Sc4TlSe3 (space group No. 166) by DFT-r2SCAN → shear modulus 38 GPa, Young's modulus 99 GPa
Y24Cu7CrO48 (space group P-1) by r²SCAN+U → shear modulus 68 GPa, Young's modulus 177 GPa
Mo2SrBaO6 (space group No. 225) by DFT-r2SCAN → shear modulus 93 GPa, Young's modulus 239 GPa
Sc4SnN3 (space group P63/mmc) by DFT-r2SCAN → shear modulus 110 GPa, Young's modulus 265 GPa
In3AgSr2 (space group No. 8) by DFT-r2SCAN → shear modulus 24 GPa, Young's modulus 61 GPa
MoErF6 (space group No. 225) by r²SCAN+U → shear modulus 36 GPa, Young's modulus 95 GPa
Y4AsTe3 (space group No. 166) by r²SCAN+rVV10 → shear modulus 38 GPa, Young's modulus 96 GPa
NaBiTi2O6 (space group R3) by DFT-r2SCAN → shear modulus 46 GPa, Young's modulus 122 GPa
SiSeS (space group No. 14) by r²SCAN+D4 → shear modulus 9 GPa, Young's modulus 22 GPa
RuZr2 (space group No. 123) by DFT-r2SCAN → shear modulus 69 GPa, Young's modulus 178 GPa
TiPb4O6 (space group No. 9) by DFT-r2SCAN → shear modulus 16 GPa, Young's modulus 41 GPa
Ga3Sc10Sb3 (space group No. 189) by r²SCAN+rVV10 → shear modulus 60 GPa, Young's modulus 144 GPa